DFT results

According to hybrid DFT (HSE06), defect chalcopyrite mercury thiogallate has a calculated minimum direct band gap of 2.66 eV and a calculated electronic band gap E_g with SOC included of 2.63 eV. In experiments on it, the smallest direct gap is 2.84 eV and the band gap is 2.84 eV (defect chalcopyrite, 298 K). According to hybrid DFT (HSE06), CsInSiS4 (C2) has a calculated minimum direct band gap of 4.24 eV.